{"compound": "underdense amorphous InGaZnO₄ of density 5.24 g/cm³", "system": "O atom (bonded to 1 In and 2 Ga; 2.95 Å from the defect) at interstitial H (charge +1; as a hydroxyl; nearest metals Ga at 2.4 Å, Zn at 2.4 Å, In at 3.1 Å, Ga at 3.3 Å and Ga at 3.3 Å)", "method": "DFT-r2SCAN", "remark": "such values missed their lab check; a learned potential made the glass", "C_Q(¹⁷O) [MHz]": 4.67, "ηQ": 0.23}